{"compound": "Co2PtPdSi2", "space_group": "P4mm", "system": "+0.75% uniaxial strain along [110]", "method": "HSE06", "DOS within ~0.2 eV of EF [states/eV per atom]": 0.348, "E(ε) − E(0) [meV/atom]": 0.582, "σ_uniaxial (tensile > 0) [GPa]": 2.060}
{"compound": "HfSnSi₂O₇", "space_group": "C2, monoclinic", "method": "SevenNet-0 (machine-learned potential)", "compression modulus [GPa]": 120}
{"compound": "Ta₂SrSi₂C", "space_group": "P4/mmm, tetragonal", "method": "MACE-MPA-0 (machine-learned potential)", "cell volume per atom [A^3/atom]": 18}
{"compound": "VZrHf₂N₂", "space_group": "Pm, monoclinic", "method": "SevenNet-l3i5 (machine-learned potential)", "remark": "without LO-TO splitting", "highest optical phonon frequency at Γ [cm⁻¹]": 581}
{"compound": "AgCNS", "space_group": "R3m, rhombohedral", "system": "+1.5% strain along [1-100], no Poisson relaxation", "method": "r²SCAN", "lowest optical phonon frequency at Γ (imaginary shown as negative) [cm⁻¹]": 52.85, "average ε∞": 3.319, "static refractive index n(0) averaged over directions": 1.822}
{"compound": "IrV", "space_group": "Pm-3m, cubic", "method": "r²SCAN", "formation energy per atom [eV per atom]": -0.4}
{"compound": "K₂H₂SSe", "space_group": "Pm, monoclinic", "method": "r²SCAN", "lowest optical phonon frequency at Γ (imaginary shown as negative) [cm⁻¹]": 46.59, "average ε∞": 2.832, "static refractive index n(0) averaged over directions": 1.683}
{"compound": "Al₂GaZr", "space_group": "I4/mmm, tetragonal", "method": "PBEsol", "formation energy per atom [eV per atom]": -0.5}